Q: What does optB88-vdW give for a (11-20) slab of yttrium silver selenide YAgSe2 in P-3m1 (16.1 Å thick film)?
A: The ionization potential is 5.42 eV.

Q: What does r2SCAN give for a (100) slab of SrS3 (strontium trisulfide) in Aea2 (16.9 Å thick film)?
A: The ionization potential is 4.61 eV.

Q: What does HSE06 give for a (11-20) slab of lead manganese oxide PbMn2O6 in P-31m (4.9 Å thick film) (remark: not the ground state)?
A: The ionization potential is 7.78 eV.

Q: What does r2SCAN give for the (110) surface of LiMgN in F-43m (5.3 Å film)?
A: The ionization potential is 4.03 eV.

Task: estimate the HSE06 result for a (010) slab of lanthanum copper oxide LaCuO3 in Ama2 (19.0 Å thick film).
Answer: ionization potential 5.65 eV

Q: What does HSE06 give for a (010) slab of ordered Mg0.5Cd0.5S in Cm (4.1 Å thick film)?
A: The ionization potential is 7.05 eV.

Task: estimate the LDA result for a (11-20) slab of Al3As3InP in R3m (8.1 Å thick film).
Answer: ionization potential 5.48 eV

Q: What does HSEsol+SOC give for the (010) surface of BaHOBr in Pnma (8.6 Å film)?
A: The ionization potential is 6.91 eV.

Q: What does PBEsol give for a (11-20) slab of ordered Hg0.4Zn0.6Te in R3m (4.4 Å thick film)?
A: The ionization potential is 5.24 eV.

Q: What does PBEsol+SOC give for a (11-20) slab of rubidium neodymium oxide RbNdO2 in R-3m (3.6 Å thick film)?
A: The ionization potential is 1.66 eV.

Q: What does mTASK give for a (010) slab of lithium barium zirconium sulfide Li2Ba2ZrS5 in C2/m (8.0 Å thick film)?
A: The ionization potential is 4.93 eV.

Task: estimate the PBEsol result for a (11-20) slab of francium zinc arsenide FrZnAs in P-6m2 (6.4 Å thick film).
Answer: ionization potential 3.49 eV